Within ωB97X-D3(BJ), the product complex of the gas-phase protolysis Ta((CH3)3CN)(N(CH3)2)3 + (CH3)3CNH2 → Ta((CH3)3CNH)((CH3)3CN)(N(CH3)2)2 + HN(CH3)2 (singlet) is found to have a d(Ta–N) for the bond broken by the reaction of 2.48 Å, a Ta-N Mayer bond order (bond broken by the reaction) of 0.26, a d(H–N) for the bond broken by the reaction of 2.79 Å, a H-N Mayer bond order (bond broken by the reaction) of 0.00, a Ta-N bond distance (bond that forms during the reaction) of 2.06 Å and a Mayer bond order of the new Ta–N bond made by the reaction of 1.04.
the product complex of the gas-phase ligand exchange Ta(N(CH3)2)5 + Si2H6 → TaH(N(CH3)2)4 + CH3N(CH3)SiH2SiH3 (singlet) was studied in ωB97X-D3(BJ), where its d(Ta–N) for the bond broken by the reaction equals 2.52 Å, its Ta-N Mayer bond order (bond broken by the reaction) equals 0.25, its d(Si–H) for the bond broken by the reaction equals 2.63 Å, its Si-H Mayer bond order (bond broken by the reaction) equals 0.00, its Ta-H bond distance (bond that forms during the reaction) equals 1.81 Å and its Mayer bond order of the new Ta–H bond made by the reaction equals 0.84.
Within ωB97X-D3(BJ), the transition state of the gas-phase protolysis Ta(N(CH3)2)5 + N2H4 → Ta(N(CH3)2)4(NH2NH) + HN(CH3)2 (singlet path) is found to have a d(Ta–N) of the breaking bond of 2.29 Å, a Mayer bond order for the Ta-N bond being cleaved of 0.53, a d(H–N) of the breaking bond of 1.27 Å, a Mayer bond order for the H-N bond being cleaved of 0.49, a d(Ta–N) of the forming bond of 2.27 Å and a MBO of the forming Ta–N bond of 0.68.